Calculated properties

With PBEsol ΔSCF on r2SCAN+rVV10 geometries, we obtain for a surface Zn atom (bonded to 3 O, and to F of the adsorbate; 1.5 Å below the adsorbate-free surface's top heavy atom) beside intact adsorbed BF3 on hydroxylated wurtzite ZnO(0001) with a bridging OH density of 5.6 × 10¹⁴ cm⁻² (surface concentration Γ = 0.92 nm⁻²) (remark: its lab check passed, but had no case like this; the slab has an unscreened polarization field; the slab's own field lowers the top's lines by roughly 0.2 eV against the substrate's; a bond of the surface opens) a Zn 2p3/2 binding energy shift relative to the substrate peak of 0.33 eV.